Computed values

With rVV10, we obtain for C10H18Br2N4S2Sn (P-1) a calculated band gap of 3.17 eV.

With hybrid DFT (HSE06), we obtain for Pb2ScBiO6 (R-3) (+0.75% uniaxial strain along [0001]) a volume of 14.2 Å³/atom.

Calculations on NaInS2 (I-42d) with SCAN0 yield a calculated band gap of 3.97 eV. Measurements on NaInS2 (R-3m) find a band gap of 2.3 eV.

With DFT (LDA), we obtain for InAlPAs (Pmm2) (remark: without LO-TO splitting) a highest zone-center phonon frequency of 413 cm-1.

With hybrid DFT (HSE06), we obtain for Sc2GaF9 (P-3m1) (remark: doubtful) a hole mass (harmonic mean over directions) of 3.075 m_e.

With DFT-PBEsol, we obtain for CoPtCu5 (Cm) a net magnetic moment of 0.24 μB/atom.

Calculations on Ta2W3C2N3 (P3m1) with MACE-MPA-0 (machine-learned potential) (remark: without LO-TO splitting) yield a highest zone-center phonon frequency of 476 cm-1.

Calculations on ScAg5As (P4/mmm) (+2% biaxial strain in the (001) plane) with DFT (r2SCAN) yield a lattice constant a of 4.364 Å, a lattice constant c of 7.166 Å, a density of 8.023 g/cm³, a mean distance to the nearest neighbour of 2.780 Å, a shortest distance from Sc to its first shell of neighbours of 2.933 Å and a longest distance from Sc to its first shell of neighbours of 3.086 Å.